formula; space group; case; method; remark; result
Lu2 O3; P4̄m2; fixed Gd₂O₃ cell; DFT-PBEsol; -; "mean nearest-neighbour (NN) spacing 2.265 Å; ⟨dNN⟩ (Lu site, 6-fold coordination) 2.305 Å"
Cl1 Cs2 P1 Ti1; P6̄m2; -; DFT-HSE06; -; calculated electronic band gap 0.00 eV
Si2 V1; I4/mmm; fixed MoSi₂ cell; DFT-PBEsol; -; electronic DOS in a window of about ±0.2 eV centered on the Fermi energy 0.430 states/eV per atom
O6 S1 Sn3; -; nanosheet; PBE0@PBE; -; electron affinity (EA) 2.81 eV
Ge1 Mg2 O6 Si1; R3; -; PET-OMat-S (machine-learned potential); without LO-TO splitting; highest Γ-point phonon frequency 713 cm^-1
C2 Ga1 Nb1; P6₃mc; -; MACE-MPA-0+D3(BJ) (machine-learned potential); -; softest optical mode frequency at q = 0 (negative if unstable) 62.98 cm^-1
1T-PtSe₂; P3̄m1; -; rev-vdW-DF2; -; softest optical mode frequency at q = 0 (negative if unstable) 163.1 cm^-1
Ge5Sn; I-4m2; +1.5% uniaxial strain along [001], other dimensions held; DFT-PBE; -; "electronic DOS in a window of about ±0.2 eV centered on the Fermi energy 0.068 states/eV per atom; strain energy 1.634 meV per atom; uniaxial stress (+ tensile, − compressive) 1.312 GPa"